Calculated properties

PBE+D3 predicts that ReB4 (space group P63/mmc) has an atomic volume of 7.9 Å³ per atom.